First-principles data

According to PBE, Ga₂MgS₂Se₂ (C2) (+1.5% equibiaxial strain in (001)) has a volume of 25 Å³/atom.

According to HSE06, ordered AlTe₀.₅S₀.₅ (Fmmm) has a theoretical band gap of 0.0 eV.

According to HSE06@PBE, GeSi3 (P-4m2) has a theoretical band gap of 0.9 eV.

According to PBE+D3(BJ), NbSSe (P-3m1) (on the lattice of MoSSe) has a mean distance to the nearest neighbour of 2.483 Å and a mean distance from the Nb site to its 6 nearest neighbours of 2.507 Å.

At the r2SCAN level, SnPbSr₂O₆ (I4/m) (at 6 GPa) shows a volume of 14 Å³/atom.

According to PBE, ordered In₀.₃₇₅Ga₀.₅Al₀.₁₂₅As (Pm) (+1% equibiaxial strain in (001)) has a theoretical band gap of 0.0 eV.

According to PBE0@PBE, TaAlO₄ (I4₁md) has a theoretical band gap of 5.3 eV.

At the optB88-vdW level, WLa₂S₆ (R-3) shows an elastic constant C44 of 31.71 GPa.

At the r2SCAN level, AgRbF₃ (I4/mcm) (remark: doubtful: it includes the strain energy of another functional's geometry) shows an energy of formation of -2.1 eV/atom.

At the PBEsol level, MoSiC₂ (P-4m2) shows a volume of 12 Å³/atom.

At the r2SCAN level, C₄Si (R-3m) shows a shear modulus (Hill average) of 283.6 GPa, a Young's modulus (Hill average) of 647.9 GPa, an elastic constant C11 of 661.4 GPa, an elastic constant C12 of 113.8 GPa and an elastic constant C13 of 80.74 GPa.

According to r2SCAN, PbFe₆O₈ (I4/mmm) has a largest spin moment on one atom of 3.660 μB.

According to PBE, NiPdPtCo (Cmmm) (+1% axial strain in the [001] direction) has a volume of 13 Å³/atom.

According to PBE+D3(BJ), ReMoW₂S₈ (P3m1) (at 2 GPa) has a volume of 17 Å³/atom.

According to HSEsol, PdP₂ (C2/c) has a theoretical band gap of 0.9 eV. When it is measured, the band gap is 0.65 eV.

At the r2SCAN level, CuMn₃Sr₂O₆ (Fmmm) shows a net moment of 0.8 μB/atom.